Calculated properties

MoRuP [Pnma], (112) surface plane by r²SCAN => surface energy σ 2.15 J/m2
TaSe<sub>4</sub> [P4/mcc], (210) surface plane by r²SCAN => surface energy σ 0.05 J/m2
AgHgSe [C2/m], (201) surface plane by r²SCAN => surface energy σ 0.17 J/m2
CaPd<sub>2</sub>Si [Pnma], (011) surface plane by r²SCAN => surface energy σ 1.16 J/m2
Ta<sub>4</sub>Ni<sub>9</sub>Cu<sub>3</sub> [Pmm2], (010) surface plane, spin-restricted by GGA-PBEsol => surface energy σ 2.79 J/m2
Cs<sub>12</sub>PdIr<sub>3</sub>F<sub>28</sub> [Immm], (100) surface plane by r²SCAN => surface energy σ 0.23 J/m2
Cu<sub>2</sub>GaBSe<sub>4</sub> [I-4], (101) surface plane by r2SCAN+rVV10 => surface energy σ 0.56 J/m2
La4AgO7 [C2/m], (111) surface by r²SCAN => surface energy σ 0.76 J/m2
MgZn2S3 [Cmc21], (310) surface by r²SCAN => surface energy σ 0.54 J/m2
Nb<sub>5</sub>Si<sub>3</sub> [I4/mcm], (101) surface plane by r²SCAN => surface energy σ 2.67 J/m2
monoclinic LiYO<sub>2</sub>, (10-1) surface plane by r²SCAN => surface energy σ 0.82 J/m2
Ag<sub>2</sub>PbHgTe<sub>3</sub>S [Cm], (010) surface plane by r2SCAN+rVV10 => surface energy σ 0.31 J/m2
CrTi<sub>2</sub>O<sub>6</sub> [P-31m], (10-12) surface plane by GGA-PBEsol => surface energy σ 0.53 J/m2
Mg6NiO8 [Fm-3m], (311) surface, no spin by r2SCAN+U (remark: may be polar) => surface energy σ 2.23 J/m2
ThFeAl<sub>4</sub> [Pmma], (001) surface plane by r²SCAN => surface energy σ 1.38 J/m2
WGe<sub>2</sub> [P6<sub>2</sub>22], (10-11) surface plane by r²SCAN => surface energy σ 1.08 J/m2
VSe5 [P-1], (011) surface by r2SCAN+rVV10 => surface energy σ 0.17 J/m2
Na<sub>2</sub>HgO<sub>2</sub> [I4/mmm], (211) surface plane by r²SCAN => surface energy σ 0.42 J/m2
AgAsSe<sub>2</sub> [R-3m], (01-12) surface plane by r²SCAN (remark: perhaps lowered by a distortion) => surface energy σ 0.20 J/m2
La2Rh6P [Fm-3m], (311) surface by r²SCAN => surface energy σ 1.74 J/m2
Ba<sub>2</sub>CaMoO<sub>6</sub> [Fm-3m], (100) surface plane by r2SCAN+rVV10 => surface energy σ 1.18 J/m2
CrThSbO<sub>6</sub> [P-31c], (10-13) surface plane by r2SCAN+U => surface energy σ 1.51 J/m2
Sc<sub>12</sub>Al<sub>11</sub>SbN<sub>24</sub> [Pm], (10-1) surface plane by r²SCAN (remark: may be polar) => surface energy σ 1.74 J/m2
K2CuTaO4 [P4/mmm], (110) surface by r²SCAN => surface energy σ 0.81 J/m2